First-principles data

At the PBEsol level, a 5-atom Cu cluster on Ru(0001), with a full layer of H in fcc hollows (lowest form found, unreacted with the surface) (remark: the same calculation in r2SCAN+rVV10 missed its lab check) shows a per-atom dissociation energy of the supported cluster into isolated adatoms of 0.47 eV, an excess energy per atom relative to the bulk metal of 0.79 eV and an energy released per atom on forming the adsorbed cluster from free gas-phase atoms (positive if exothermic) of 3.29 eV.
At the r²SCAN+rVV10 level, BuSH adsorbed on hydroxylated monoclinic ZrO2(-111), with 4.5 bridging OH per nm² (adsorbed without dissociation, 0.75/nm²) (remark: at best metastable, as a reacted form is lower in r2SCAN+rVV10; a bond of the surface opens) shows a d_min(S_ads-Zr_surf) of 2.83 angstrom, a d_min(H···O) for S-H···O hydrogen bonds donated by the adsorbate of 1.67 angstrom, a maximum change in S–H bond length upon adsorption of 0.061 angstrom and a maximum change in S–C bond length upon adsorption of 0.012 angstrom.
At the r2SCAN level, a Zn atom (neighbours O at 1.93, 1.94 and 2.02 Å; H at 1.78 and 1.80 Å; nearest metal Zn at 2.83 Å; 1.78 Å from the defect) at an O vacancy holding two H (charge +1; as two H on metals; the missing O was bonded to 1 In and 3 Zn; nearest metals Zn at 1.8 Å, In at 2.0 Å, Zn at 2.1 Å, Zn at 3.0 Å and Zn at 3.1 Å) in InGaZnO4 in a low-density amorphous state at 4.75 g/cm³ (remark: a learned potential made the glass; the structure isn't a minimum in HSE06; this form is never the stable one in HSE06) shows an integrated s spin density within the atom's PAW sphere of -0.012 electrons, a p component of the local spin magnetization in the PAW sphere of -0.003 electrons and an atomic d spin population ρd within the PAW radius of 0.076 electrons.
At the r²SCAN+rVV10 level, a rearranged form of amorphous Si3N4 with F and NH, after replacing 1.7 N per nm² by 3 F each (cell area 1.16 nm²) (remark: a rebuilt layer, which a real surface needn't reach; one patch of a glass that a learned potential made) shows a modification-induced vacuum level shift, measured against the potential deep inside the slab of 0.01 eV.
At the LAK + Landauer transport level, the Σ39 (752)[-111] symmetric tilt grain boundary in bcc W (remark: the same calculation in r2SCAN missed its lab check) shows a resistance-area product of 1.70 fΩ m², a mean reflection coefficient for electrons of 55.1 % and an area-normalised Landauer conductance, G/A of 0.3242 ×10¹⁵ S/m².
According to HSE06 on r²SCAN geometries, an In atom (bonded to 5 O at 2.08 to 2.32 Å) in amorphous In-Ga-Zn oxide (In:Ga:Zn = 3:1:2) (defect-free, quenched sample 2) (remark: such values missed their lab check, which had only other elements; a learned potential made the glass) has a ¹¹⁵In nuclear quadrupole coupling constant (C_Q) of 411 MHz.
At the rev-vdW-DF2//PBE0-D3(BJ) level, the gas-phase reaction Al(CH3CH(CH2)CH3)2Cp → Al(CH3CH(CH2)CH3)(CH3CHCH2)Cp + CH3 (remark: not checked against measurements) shows an enthalpy of reaction at 298 K of 310.3 kJ mol⁻¹.
According to LAK + Landauer transport, C at the asymmetric 31° grain boundary (-5 -3 4)/(-3 2 1) in θ-CuAl2 (putative ground state, 3.63 solutes/nm²) (remark: the same calculation in r2SCAN missed its lab check on pure metals' clean boundaries; the solute changed the boundary's structure; a lower structure may exist) has a segregation-induced change in GB specific resistance of 0.238 fΩ m², a resistance-area product of 1.27 fΩ m², a mean electron reflectivity seen from the (-5 -3 4) grain of 54.9 %, a mean electron reflectivity seen from the (-3 2 1) grain of 53.5 % and an area-normalised Landauer conductance, G/A of 0.4258 ×10¹⁵ S/m².
At the transition-state theory on optB88-vdW//r²SCAN+rVV10 level, butanethiol adsorbed on amorphous WO3 with 4.1 OH per nm² (a model of tungsten's native oxide) (1.46 nm² cell, gas at 10 Pa) (remark: not checked against measurements; one patch of a glass that a learned potential made) shows a log10 of the equilibrium fractional coverage by the intact molecule at 250 °C, ignoring reactions of -4.1.
At the rev-vdW-DF2 on r²SCAN+rVV10 geometries level, single Zn atom on freestanding 1T-PtSe2 monolayer with two Se vacancies at nearest sites on opposite faces (remark: not checked against measurements; leaving the opening costs more) shows a through-sheet diffusion barrier from where the atom lands of 0.67 eV.
According to HSE06-D3(BJ)//r²SCAN+rVV10 with a CCSD(T) cluster correction, the reaction O-H* + SiH3(NiPr2) → O-SiH2(NiPr2)* + H2 (first ligand exchange) on α-cristobalite SiO2(101) with a single-silanol density of 4.9 nm⁻² (simulation cell of area 1.63 nm²) (remark: r2SCAN+rVV10 missed its lab check on barriers) has an activation energy from the adsorbed state of 1.77 eV, a barrier height measured from the separated reactants of 0.89 eV, a reverse barrier from the adsorbed products of 2.55 eV and an effective activation barrier E_eff (maximum height of any state above any preceding state, desorption included) of 1.77 eV.
According to r²SCAN+rVV10, the reaction 1/2 N2(g) → N(surface) on initially bare Mo(100), after adsorbing 7.6 N per nm² (0.79 nm² cell) (remark: this method missed its lab check; r2SCAN+rVV10's magnetism here may be an artefact) has a mean reaction energy between zero coverage and this coverage of -2.22 eV and an average reaction energy from 5.1 per nm² to this coverage of -1.20 eV.
At the ωB97M-V/C-PCM//B3LYP-D4 level, Sn-O bond breaking by OH⁻(aq) in SnO2 modeled as a Sn(OH)2F-OSn(OH)3 cluster (microsolvated by 3 additional H2O, c(etchant) = 1 mol/L, bond hydrolysis) (remark: this method missed its lab check; the metal has fewer neighbors than in many solids, so may react far more easily than its film; the metal may hold too few waters; ωB97M-V's barriers on metals are below measured ones; forms with a further bridge, which can be much lower, were left out) shows a Gibbs free energy barrier at 25 °C (largest rise from the reactants or any preceding minimum) of 46.5 kJ mol⁻¹ and a log10 of the reaction rate per bond in 1/s from the Eyring equation at 25 °C with 1 M etchant of 4.6.
According to PBEsol, tetragonal (P42/nmc) Hf0.5Zr0.5O2 with Sc on 12.5% of the cation sites and Nb on 12.5% of the cation sites (stress-free, one quasi-random Hf12Zr12Sc4Nb4O64 cell) (remark: the same calculation in r2SCAN+rVV10 missed its lab check) has an energy relative to the polar o-phase (Pca2_1) of 41.2 meV per formula unit.
At the transition-state theory on r²SCAN+rVV10 (no better than guessing on published processes) level, the initial uptake of bis(cyclopentadienyl)dihydridomolybdenum with no inhibitor on clean cobalt (0001) versus OH-terminated amorphous SiO2 (4.1 OH/nm²) (precursor partial pressure 10 Pa) (remark: this method missed its lab check on sticking probabilities; first steps on ideal surfaces, not a film's selectivity; one patch of a glass that a learned potential made; the limits are for a further step that takes 1 s or no time; the slab has a lower form; this approach missed its lab check on selectivity; uptake on Co(0001) may be too high; uptake on SiO2 may be too high) shows a minimum log10 ratio of the uptake rate on Co(0001) to that on SiO2 at 150 °C of 0.0, a minimum log10 ratio of the uptake rate on Co(0001) to that on SiO2 at 250 °C of 4.7, an upper limit of log10(R_Co(0001)/R_SiO2) for uptake at 150 °C of 7.5 and an upper limit of log10(R_Co(0001)/R_SiO2) for uptake at 250 °C of 6.9.
According to HSE06, N replacing O (NO) in θ-aluminum(III) oxide (C2/m, #12) (most favourable atomic arrangement for each defect charge) (remark: the supercell may bias an open shell's anisotropy; not checked against measurements) has a ΔE^f (q = 0, hydrostatic, ΔV/V0 = -1.5%) of 50 meV, a ΔE^f (q = 0, hydrostatic, ΔV/V0 = +1.5%) of -49 meV, a change in defect formation energy at -2% biaxial strain in the (001) plane for charge state 0 of 155 meV, a change in defect formation energy at +2% biaxial strain in the (001) plane for charge state 0 of -175 meV, a formation energy relative to the unstrained crystal at -1% strain under [100] uniaxial stress, defect charge 0 of 27 meV and a formation energy relative to the unstrained crystal at +1% strain under [100] uniaxial stress, defect charge 0 of -28 meV.
At the RPBE at r²SCAN's lattice level, the N self-interstitial neighboring H in an interstitial position (N_i–H_i) in gallium mononitride (charge +1, C1 symmetry, local vibrational mode: the 3rd highest of 7, mainly a stretch of N-N) shows a harmonic vibrational frequency of 1257 cm^-1.
At the HSE06 level, a vacancy on an inner site of S in free-standing monolayer TiS3 (remark: such values missed their lab check) shows an E(+2/+1) - E_VBM of -0.17 eV, an E_CBM - E(+2/+1) of 1.26 eV and an absolute (+2/+1) transition level (vacuum level = 0) of -5.94 eV.
According to rev-vdW-DF2, the reaction Co(tmeda)Cl2* + Si* → Co(tmeda)Cl* + SiCl* on Si-terminated CoSi2(111) (tmeda: tetramethylethylenediamine) (remark: this method missed its lab check; only an estimate, as no saddle converged) has an activation energy Ea (reference: reactants adsorbed separately) of 0.21 eV.
According to PBE0-D3(BJ)/SMD//B3LYP-D4, the reaction HF + Y(OH)2(OYF2(H2O))(H2O) → YF3(H2O) + Y(OH)3(H2O) in water (1 M undissociated species in pure water, implicit solvent only) (remark: checked against only a few measurements; the continuum hydrates HF too weakly) has a free-energy change ΔG from reactants to products at 25 °C of -28.3 kJ mol⁻¹.
According to scalar-relativistic ωB97M-V, a pair of neutral Li and Xe atoms in vacuum (lowest electronic state obtained, classical binary collision, repulsive part of the potential only, energy in the centre-of-mass frame) (remark: not checked against measurements) has a σMT(E = 100 eV) of 2.52 Å², a σMT(E = 300 eV) of 1.27 Å², a σMT(E = 1000 eV) of 0.522 Å² and a σMT(E = 3000 eV) of 0.206 Å².
According to DD-RSH-CAM, I replacing Si (ISi) in FeSi-type ruthenium monosilicide (P2_13, #198) (remark: a further charge may be stable; this method missed its lab check) has a lowest stable charge state of 0.00 e.
According to r²SCAN+rVV10, wurtzite AlN alloyed with B at 20.8% of the cation sites (fully relaxed, single Al38B10N48 SQS) (remark: this method missed its lab check) has a high-frequency relative permittivity ε∞ perpendicular to c of 4.36 and a high-frequency dielectric constant parallel to the c axis of 4.54.
At the r²SCAN + Boltzmann transport level, clean, flat face-centered cubic Rh(221) surface (1×1 surface unit cell) (remark: this method missed its lab check) shows a 1 − p, with p the Fuchs specularity parameter (0 for specular reflection) of 0.817, a resistivity size-effect coefficient per surface, Δρ × t, thick-film limit, average over current directions of 4.51 μΩ cm nm, a Δρ·d per surface, thick-film limit, I ∥ [1-10] of 3.58 μΩ cm nm, a Δρ·d per surface, thick-film limit, I ∥ [11-4] of 5.44 μΩ cm nm, a non-specularity 1 − p of electron scattering, unrelaxed geometry (0 if specular) of 0.786 and a resistivity size-effect coefficient per surface, Δρ × t, thick-film limit, diffuse limit (p = 0) of 5.52 μΩ cm nm.